Simulation summary

InGa2Al5As8 in Cm by evGW0@r²SCAN -> computed largest gap near E_F 1.801 eV, computed HOMO-LUMO gap 1.801 eV
orthorhombic Cs₂PdSeTe in Imm2, no. 44, neutral Pd-on-Te antisite defect (Pd_Te), 35-site supercell by HSE -> computed largest gap near E_F 1.505 eV, computed HOMO-LUMO gap 1.505 eV
tetragonal HfTaSe in P4/nmm, no. 129, two-dimensional (2D) nanosheet, number of layers: 2 by r²SCAN+D3(BJ) -> mean nearest-neighbour distance 2.745 Å, out-of-plane distance between the outermost atoms 16.95 Å, average layer spacing d_avg 9.780 Å
Hf3Co4Si4 in Immm, neutral Co vacancy, 33-atom cell by optPBE-vdW -> DOS near E_F (about ±0.4 eV) 0.637 states/eV per atom
cubic La₄Si₃ in I4̄3d, no. 220, neutral N at an interstitial site (Nᵢ), supercell size: 28 atoms, chemical potential limit: La-rich by GGA-PBEsol -> energy of formation -1.2 eV
In2PAs in Cm by r²SCAN -> lattice constant a 14.09 Å, b-axis lattice constant 4.247 Å, unit cell dimension c 14.71 Å
(010) monoclinic LiAuP₂ surface in C2/m, no. 12, 11.3 Å thick film by HSE -> computed energy gap 0.0 eV
(101) tetragonal W₃RuIr₂ surface in P4/mmm, no. 123, 5.4 Å thick film by HSE12s (remark: doubtful: it includes the strain energy of another functional's geometry) -> E_surf 3.3 J/m²
Fe2P2O7 in C2/m, (010) surface, 12.0 Å film by GGA-PBEsol -> ionization potential 4.6 eV
rhombohedral Be₂Zn₃Se₅ in R3m, no. 160, neutral missing Se atom (V_Se) (site 3 of 5), 40-atom cell, chemical potentials of the pure elements by HSE -> energy of formation 3.7 eV
hR24-WB3 in R-3m, P substituting for B, 1 in 24 by PET-MAD-S 1.6 (machine-learned potential) -> substitution energy 2.9 eV
monoclinic CrNi₅C₂N₂ in Cm, no. 8 by GGA-PBEsol -> E_form 0.2 eV atom⁻¹
tetragonal AgFeRh₄AlGa in I4̄m2, no. 119 by MS1 -> magnetic moment 0.6 Bohr magnetons per atom
tetragonal CaMgLa₂ in P4/mmm, no. 123, Ca-site Sr (Sr_Ca), 1 of 8 replaced by AM05 -> DOS near E_F (about ±0.4 eV) 1.297 states/eV per atom
CrHfCN in P3m1, neutral Hf vacancy (next to 6 N), 48-atom cell, from the pure elements by r²SCAN+rVV10 (remark: doubtful: it includes the strain energy of another functional's geometry) -> energy of formation 6.6 eV
tetragonal SrMoNiP₂ in I4̄m2, no. 119, neutral missing Sr atom (V_Sr), 25-atom cell, chemical potentials of the pure elements by r²SCAN -> energy of formation 2.8 eV